Calculated properties

## 4H-SiC (P63mc), Be on Si's site next to Ti on Si's site, 4H polytype, charge -1, spin 1/2, on the hexagonal site of Si and the quasi-cubic site of Si, about C1 symmetry, nucleus: C with 3 Si at 1.86 Å, with the most spin
HSE results
smallest-magnitude principal component of the carbon-13 HFC tensor: 20.4 MHz
principal ¹³C hyperfine coupling constant of intermediate magnitude: 20.4 MHz
largest-magnitude principal value of the ¹³C hyperfine tensor: 175 MHz
core polarisation term of the ¹³C isotropic HFCC: -59.0 MHz